Relaxed structures from a DFT study of Sr on Bi's site in BiSbTe3 (P2/m)

They can include metastable forms and reference structures, such as a clean host or a free molecule. Learned potentials proposed many of the starting structures, and made any amorphous part.

A periodic cell (Bi9Sb10SrTe30, charge -1), relaxed in r2SCAN+rVV10:
50
Lattice="-7.5259 8.6777 0.0044 5.0161 4.3389 10.3884 2.5098 8.6777 -10.3928" pbc="T T T"
Bi -2.566 13.035 -8.356
Sb 1.298 10.894 -8.336
Te 0.105 8.676 -6.7
Te 0.047 13.041 -6.705
Te -3.892 15.079 -6.601
Te 3.663 10.963 -6.546
Te -1.205 6.506 -3.763
Te -1.232 10.833 -3.779
Te -1.191 15.198 -3.767
Te 2.416 8.677 -3.717
Te -5.142 12.985 -3.683
Te 2.381 13.058 -3.685
Bi -2.489 13.008 -2.055
Bi 5.018 12.997 -2.058
Bi -2.511 17.323 -2.05
Sb 1.232 6.476 -1.999
Bi -2.513 8.669 -2.024
Sb -6.299 10.832 -1.999
Sb 1.242 10.842 -2.004
Sb 1.261 15.179 -1.962
Te 0.034 4.326 -0.013
Te -3.772 6.486 -0.027
Te -0.004 8.669 -0.025
Te 3.737 10.841 -0.046
Te -3.727 10.875 -0.029
Te 0.018 13.034 -0.044
Te 7.467 12.989 -0.028
Te -3.759 15.179 -0.016
Te 3.769 15.184 -0.038
Te -0.023 17.364 -0.003
Sb -1.216 6.553 2.007
Sr -5.039 8.697 1.993
Bi 2.512 8.691 2.002
Sb -1.213 10.828 2.003
Sb 6.317 10.836 2
Bi 2.527 13.031 1.993
Sb -1.256 15.176 1.98
Bi 2.468 4.324 2.068
Te 5.073 8.62 3.675
Te -2.288 8.688 3.686
Te 1.265 10.87 3.742
Te -2.421 12.971 3.687
Te 1.198 15.148 3.745
Te 1.226 6.531 3.754
Te 3.817 6.489 6.612
Te -3.726 10.825 6.599
Te -0.039 8.691 6.716
Te -0.087 13.019 6.692
Bi 2.518 8.659 8.364
Sb -1.27 10.828 8.386

A periodic cell (Bi9Sb10SrTe30, charge +1), relaxed in r2SCAN+rVV10:
50
Lattice="-7.5259 8.6777 0.0044 5.0161 4.3389 10.3884 2.5098 8.6777 -10.3928" pbc="T T T"
Bi -2.395 12.936 -8.516
Sb 1.232 10.731 -8.351
Te -0.13 8.667 -6.686
Te 0.103 12.979 -6.705
Te 3.512 10.088 -6.438
Te -3.976 15.895 -6.427
Te -1.159 6.49 -3.751
Te -1.192 10.871 -3.782
Te -1.194 15.276 -3.824
Te 2.376 12.975 -3.683
Te -5.126 13.09 -3.707
Te 2.289 8.697 -3.416
Bi 5.072 12.94 -2.182
Bi -2.448 8.679 -2.094
Bi -2.493 13.056 -2.147
Bi -2.462 17.395 -2.069
Sb -6.278 10.827 -2.045
Sb 1.197 15.196 -1.976
Sb 1.189 10.905 -1.852
Sb 1.18 6.435 -1.841
Te -3.68 6.377 -0.17
Te -3.649 10.962 -0.141
Te 7.458 13.008 -0.089
Te 0.002 4.207 0.039
Te -0.01 8.656 0.04
Te 3.744 10.902 0.026
Te -0.073 13.157 -0.006
Te 3.729 15.201 0.048
Te -0.008 17.379 0.04
Te 3.731 6.489 0.083
Sr -4.818 8.669 1.631
Bi 2.62 4.41 1.897
Bi 2.357 13.017 2.018
Sb -1.186 15.274 2.048
Sb -1.143 6.496 2.052
Bi 2.502 8.74 2.073
Sb -1.218 10.833 2.054
Sb 6.194 10.986 2.057
Te -2.301 8.657 3.664
Te 5.114 8.735 3.73
Te -2.424 12.98 3.692
Te 1.274 6.456 3.756
Te 1.217 10.861 3.814
Te 1.218 15.274 3.774
Te 3.868 6.44 6.518
Te -3.73 10.794 6.542
Te -0.027 8.672 6.684
Te -0.058 12.995 6.664
Bi 2.581 8.59 8.257
Sb -1.162 10.815 8.37

A periodic cell (Bi19Sb20SrTe60, charge -1), relaxed in r2SCAN+rVV10:
100
Lattice="10.0357 4.3389 -10.3972 -2.5098 13.0166 10.3928 12.5419 4.3389 10.384" pbc="T T T"
Te 7.589 4.354 -6.674
Te 11.134 6.623 -6.561
Te 6.343 6.523 -3.765
Te 13.86 6.509 -3.771
Te 9.964 4.335 -3.704
Te 9.946 8.721 -3.671
Bi 5.028 4.348 -2.041
Sb 8.76 6.507 -1.993
Sb 16.311 6.519 -1.994
Bi 12.554 8.699 -2.043
Sb 8.772 10.846 -1.98
Te 3.781 2.209 -0.03
Te 7.536 4.35 -0.023
Te 3.759 6.511 -0.004
Te 11.294 6.512 -0.014
Te 7.519 8.674 0.009
Te 15.046 8.678 0.002
Te 11.288 10.844 0.006
Te 7.527 13.031 0.042
Te 15.043 12.991 -0.01
Bi 10.029 4.348 2.018
Sb 6.274 6.489 1.99
Sb 13.809 6.522 1.991
Bi 2.494 8.678 2.029
Bi 10.024 8.675 2.025
Bi 17.556 8.683 2.024
Sb 6.278 10.838 2.002
Sb 13.802 10.867 1.988
Bi 17.54 13.008 2.011
Sb 13.827 15.214 2.041
Sr 10.022 17.362 1.998
Bi 2.462 4.324 2.079
Sb 21.351 10.871 2.054
Bi 9.995 13.032 2.081
Sb 6.311 15.159 2.061
Te 5.077 4.329 3.703
Te 5.077 8.667 3.692
Te 12.607 8.684 3.691
Te 5.044 12.998 3.7
Te 12.61 13.034 3.711
Te 20.1 13.057 3.683
Te 12.749 17.359 3.738
Te 1.181 6.541 3.76
Te 8.704 6.505 3.751
Te 16.235 6.519 3.752
Te 8.708 10.82 3.761
Te 16.232 10.855 3.753
Te 8.636 15.084 3.841
Te 16.272 15.175 3.753
Te 3.835 6.501 6.625
Te 11.359 6.505 6.628
Te 3.827 10.842 6.643
Te 11.356 10.839 6.631
Te 3.827 15.177 6.638
Te 11.356 15.188 6.618
Te 18.882 15.19 6.646
Te 7.448 4.327 6.697
Te -0.079 8.679 6.715
Te 7.455 8.667 6.704
Te 14.976 8.674 6.692
Te 7.438 12.972 6.716
Te 14.982 13.013 6.696
Te 15.023 17.352 6.725
Bi 10.038 4.339 8.347
Bi 10.049 17.372 8.338
Sb 6.262 6.514 8.417
Sb 13.782 6.501 8.407
Bi 2.519 8.666 8.352
Bi 10.044 8.67 8.36
Sb 6.253 10.839 8.411
Sb 13.787 10.84 8.396
Sb -1.269 10.851 8.427
Bi 2.51 13.013 8.379
Bi 10.044 13.018 8.35
Bi 17.566 13.011 8.358
Sb 6.257 15.183 8.393
Sb 13.789 15.194 8.388
Bi 17.579 17.361 8.38
Te 12.499 4.345 10.36
Te 8.763 6.504 10.371
Te 12.539 8.682 10.394
Te 1.273 10.811 10.369
Te 8.78 10.848 10.386
Te 5.018 13.014 10.397
Te 12.538 13.022 10.382
Te 8.78 15.188 10.383
Te 16.303 15.19 10.39
Te 12.528 17.355 10.383
Te 16.284 19.534 10.382
Sb 11.293 10.86 12.384
Bi 7.522 13.02 12.42
Sb 3.789 15.153 12.437
Sb 11.299 15.196 12.379
Bi 15.027 17.359 12.409
Te 10.101 13.033 14.081
Te 6.237 15.209 14.148
Te 13.721 15.194 14.141
Te 10.1 17.366 14.08
Te 8.853 15.178 17.033
Te 12.47 17.35 17.1

A periodic cell (Bi9Sb10SrTe30, charge -1), relaxed in HSE06:
50
Lattice="-7.5259 8.6777 0.0044 5.0161 4.3389 10.3884 2.5098 8.6777 -10.3928" pbc="T T T"
Bi -2.569 13.036 -8.367
Sb 1.294 10.91 -8.33
Te 0.105 8.683 -6.733
Te 0.043 13.048 -6.735
Te 3.632 10.998 -6.568
Te -3.914 15.054 -6.634
Te -1.202 6.502 -3.728
Te 2.411 8.678 -3.686
Te -1.222 10.831 -3.743
Te -5.145 12.983 -3.656
Te 2.38 13.044 -3.664
Te -1.187 15.193 -3.726
Sb 1.228 6.472 -1.995
Bi -2.511 8.668 -2.014
Sb -6.296 10.831 -1.994
Sb 1.248 10.837 -2
Bi -2.485 13.003 -2.047
Bi 5.018 12.998 -2.047
Sb 1.269 15.164 -1.958
Bi -2.51 17.318 -2.041
Te 0.021 13.035 -0.052
Te 0.035 4.327 -0.019
Te -3.766 6.475 -0.032
Te -0.002 8.668 -0.025
Te 3.729 10.842 -0.048
Te -3.716 10.882 -0.032
Te 7.451 12.982 -0.026
Te -3.757 15.181 -0.02
Te 3.76 15.182 -0.043
Te -0.024 17.362 0.003
Sb -1.21 6.562 2.005
Sr -5.035 8.698 1.993
Bi 2.518 8.693 1.989
Sb -1.21 10.838 2.004
Sb 6.312 10.838 1.995
Bi 2.524 13.032 1.983
Sb -1.26 15.182 1.978
Bi 2.465 4.329 2.051
Te 5.072 8.614 3.649
Te 1.224 6.532 3.71
Te -2.249 8.695 3.668
Te 1.267 10.872 3.704
Te -2.42 12.969 3.659
Te 1.192 15.15 3.702
Te 3.827 6.489 6.647
Te -3.718 10.828 6.642
Te -0.043 8.692 6.742
Te -0.09 13.016 6.726
Bi 2.512 8.653 8.368
Sb -1.266 10.826 8.393

A periodic cell (Bi9Sb10SrTe30, net moment 1 μB), relaxed in HSE06:
50
Lattice="-7.5259 8.6777 0.0044 5.0161 4.3389 10.3884 2.5098 8.6777 -10.3928" pbc="T T T"
Bi -2.572 13.029 -8.359
Sb 1.289 10.908 -8.307
Te 0.108 8.677 -6.715
Te 0.048 13.05 -6.719
Te 3.633 10.99 -6.55
Te -3.924 15.036 -6.624
Te -1.217 10.834 -3.765
Te -1.19 6.502 -3.749
Te 2.422 8.671 -3.706
Te -5.139 12.972 -3.67
Te 2.39 13.044 -3.683
Te -1.178 15.199 -3.749
Bi -2.469 13.002 -2.062
Bi 5.028 12.996 -2.063
Bi -2.5 17.319 -2.061
Sb 1.237 6.46 -2.006
Bi -2.495 8.665 -2.035
Sb -6.284 10.82 -2.003
Sb 1.255 10.827 -2.021
Sb 1.277 15.155 -1.981
Te 3.731 10.837 -0.055
Te 0.03 13.037 -0.055
Te 0.045 4.32 -0.015
Te -3.763 6.467 -0.04
Te 0.001 8.663 -0.032
Te -3.7 10.884 -0.036
Te 7.448 12.972 -0.037
Te -3.75 15.179 -0.023
Te 3.764 15.178 -0.048
Te -0.018 17.361 -0.001
Sb -1.212 6.565 2.016
Sr -5.034 8.692 1.99
Bi 2.514 8.685 1.995
Sb -1.202 10.84 2.018
Sb 6.312 10.837 1.997
Bi 2.522 13.028 1.996
Sb -1.255 15.178 1.984
Bi 2.466 4.322 2.059
Te 1.225 6.521 3.723
Te 5.071 8.607 3.655
Te -2.238 8.698 3.687
Te 1.271 10.86 3.72
Te -2.415 12.967 3.672
Te 1.193 15.139 3.716
Te 3.838 6.498 6.637
Te -3.714 10.83 6.619
Te -0.025 8.69 6.73
Te -0.089 13.016 6.708
Bi 2.529 8.655 8.362
Sb -1.265 10.82 8.382

A periodic cell (Bi9Sb10SrTe30, charge +1), relaxed in HSE06:
50
Lattice="-7.5259 8.6777 0.0044 5.0161 4.3389 10.3884 2.5098 8.6777 -10.3928" pbc="T T T"
Bi -2.373 12.901 -8.542
Sb 1.22 10.726 -8.357
Te -0.143 8.667 -6.716
Te 0.11 12.97 -6.735
Te 3.465 10.07 -6.451
Te -4.035 15.941 -6.451
Te -1.184 10.863 -3.752
Te -1.184 15.286 -3.788
Te -1.152 6.491 -3.731
Te -5.142 13.069 -3.67
Te 2.365 12.981 -3.634
Te 2.304 8.694 -3.387
Bi 5.079 12.932 -2.177
Bi -2.445 8.675 -2.089
Bi -2.495 13.045 -2.146
Bi -2.448 17.396 -2.062
Sb -6.282 10.822 -2.032
Sb 1.186 15.191 -1.969
Sb 1.202 10.893 -1.86
Sb 1.181 6.436 -1.849
Te -3.689 6.367 -0.176
Te -3.644 10.971 -0.139
Te 7.441 13.011 -0.084
Te 0.003 4.205 0.028
Te -0.005 8.654 0.035
Te 3.743 10.895 0.026
Te -0.068 13.156 -0.016
Te 3.727 15.202 0.047
Te -0.007 17.376 0.045
Te 3.723 6.486 0.079
Sr -4.825 8.673 1.634
Bi 2.643 4.441 1.874
Bi 2.352 13.01 2.006
Sb -1.177 15.286 2.04
Sb -1.128 6.501 2.06
Bi 2.508 8.752 2.062
Sb -1.215 10.844 2.063
Sb 6.174 10.999 2.055
Te -2.276 8.661 3.643
Te 1.282 6.474 3.722
Te 5.113 8.739 3.712
Te -2.417 12.985 3.674
Te 1.217 15.258 3.737
Te 1.21 10.865 3.786
Te 3.88 6.427 6.539
Te -3.73 10.789 6.583
Te -0.027 8.686 6.713
Te -0.064 12.989 6.692
Bi 2.587 8.593 8.252
Sb -1.144 10.813 8.377

A periodic cell (Bi9Sb10SrTe30, charge -1), relaxed in DD-RSH-CAM:
50
Lattice="-7.5259 8.6777 0.0044 5.0161 4.3389 10.3884 2.5098 8.6777 -10.3928" pbc="T T T"
Bi -2.564 13.038 -8.355
Sb 1.299 10.901 -8.328
Te 0.108 8.678 -6.708
Te 0.048 13.041 -6.711
Te -3.902 15.065 -6.61
Te 3.648 10.983 -6.54
Te -1.206 6.504 -3.757
Te -1.226 10.832 -3.771
Te -1.189 15.192 -3.753
Te 2.409 8.68 -3.71
Te -5.147 12.987 -3.68
Te 2.379 13.047 -3.689
Bi -2.489 13.004 -2.06
Bi 5.012 13 -2.06
Bi -2.512 17.32 -2.053
Sb 1.229 6.475 -2
Bi -2.514 8.668 -2.026
Sb -6.298 10.834 -1.998
Sb 1.246 10.841 -2.005
Sb 1.268 15.169 -1.964
Te 0.034 4.328 -0.017
Te -3.77 6.478 -0.032
Te -0.002 8.669 -0.023
Te 3.732 10.842 -0.045
Te -3.719 10.881 -0.033
Te 0.02 13.033 -0.049
Te 7.454 12.984 -0.029
Te -3.758 15.178 -0.018
Te 3.763 15.184 -0.038
Te -0.022 17.362 0.003
Sb -1.214 6.557 2.01
Sr -5.036 8.698 1.998
Bi 2.519 8.692 2.003
Sb -1.211 10.836 2.007
Sb 6.315 10.837 2.002
Bi 2.525 13.032 1.996
Sb -1.258 15.179 1.983
Bi 2.469 4.326 2.066
Te 1.226 6.531 3.74
Te 5.077 8.614 3.673
Te -2.263 8.694 3.684
Te 1.268 10.87 3.732
Te -2.417 12.967 3.683
Te 1.197 15.151 3.732
Te 3.821 6.491 6.618
Te -3.725 10.829 6.611
Te -0.045 8.692 6.719
Te -0.094 13.021 6.702
Bi 2.512 8.654 8.358
Sb -1.267 10.828 8.388

A periodic cell (Bi9Sb10SrTe30, net moment 1 μB), relaxed in DD-RSH-CAM:
50
Lattice="-7.5259 8.6777 0.0044 5.0161 4.3389 10.3884 2.5098 8.6777 -10.3928" pbc="T T T"
Bi -2.57 13.03 -8.351
Sb 1.295 10.901 -8.304
Te 0.108 8.673 -6.691
Te 0.046 13.046 -6.696
Te -3.908 15.051 -6.603
Te 3.655 10.971 -6.526
Te -1.195 6.503 -3.78
Te -1.222 10.834 -3.795
Te -1.184 15.196 -3.776
Te 2.422 8.673 -3.73
Te -5.138 12.974 -3.694
Te 2.392 13.048 -3.707
Bi -2.473 13.002 -2.07
Bi 5.025 12.998 -2.072
Bi -2.501 17.32 -2.068
Sb 1.237 6.462 -2.01
Bi -2.497 8.664 -2.044
Sb -6.286 10.823 -2.007
Sb 1.252 10.831 -2.026
Sb 1.275 15.16 -1.985
Te 3.734 10.836 -0.053
Te 0.029 13.034 -0.053
Te 0.043 4.321 -0.013
Te -3.768 6.473 -0.036
Te 0 8.664 -0.031
Te -3.705 10.879 -0.035
Te 7.453 12.974 -0.038
Te -3.751 15.178 -0.021
Te 3.765 15.181 -0.045
Te -0.016 17.361 0
Sb -1.213 6.56 2.02
Sr -5.035 8.692 1.997
Bi 2.514 8.684 2.004
Sb -1.202 10.838 2.022
Sb 6.315 10.834 2.003
Bi 2.524 13.027 2.005
Sb -1.253 15.176 1.988
Bi 2.469 4.32 2.069
Te 5.072 8.607 3.68
Te -2.258 8.695 3.7
Te -2.416 12.965 3.697
Te 1.198 15.139 3.747
Te 1.231 6.523 3.754
Te 1.277 10.86 3.751
Te 3.83 6.501 6.609
Te -3.721 10.831 6.587
Te -0.021 8.69 6.708
Te -0.089 13.02 6.685
Bi 2.529 8.659 8.357
Sb -1.266 10.821 8.378

A periodic cell (Bi9Sb10SrTe30, charge +1), relaxed in DD-RSH-CAM:
50
Lattice="-7.5259 8.6777 0.0044 5.0161 4.3389 10.3884 2.5098 8.6777 -10.3928" pbc="T T T"
Bi -2.387 12.923 -8.522
Sb 1.228 10.729 -8.352
Te -0.121 8.661 -6.69
Te 0.1 12.97 -6.72
Te 3.479 10.069 -6.426
Te -4.007 15.922 -6.421
Te -1.157 6.481 -3.752
Te -1.196 10.871 -3.775
Te -1.195 15.283 -3.808
Te 2.373 12.973 -3.651
Te -5.143 13.081 -3.694
Te 2.31 8.7 -3.427
Bi 5.072 12.942 -2.188
Bi -2.498 13.06 -2.159
Bi -2.45 8.675 -2.1
Bi -2.459 17.387 -2.069
Sb -6.282 10.82 -2.044
Sb 1.194 15.199 -1.98
Sb 1.186 6.445 -1.853
Sb 1.197 10.888 -1.863
Te -3.685 6.363 -0.18
Te -3.642 10.976 -0.145
Te 7.443 13.011 -0.094
Te 0.001 4.21 0.029
Te -0.005 8.657 0.04
Te 3.748 10.894 0.026
Te -0.068 13.151 -0.012
Te -0.005 17.376 0.039
Te 3.726 6.487 0.079
Te 3.729 15.204 0.05
Sr -4.826 8.669 1.638
Bi 2.631 4.427 1.891
Bi 2.366 13.018 2.023
Sb -1.137 6.496 2.062
Bi 2.51 8.741 2.074
Sb -1.217 10.84 2.065
Sb 6.193 10.991 2.059
Sb -1.188 15.281 2.05
Te 1.288 6.467 3.747
Te -2.291 8.658 3.657
Te 5.115 8.744 3.741
Te -2.425 12.983 3.701
Te 1.216 10.863 3.812
Te 1.222 15.271 3.766
Te 3.877 6.437 6.509
Te -3.736 10.786 6.567
Te -0.023 8.685 6.695
Te -0.068 12.997 6.664
Bi 2.58 8.581 8.246
Sb -1.16 10.818 8.368
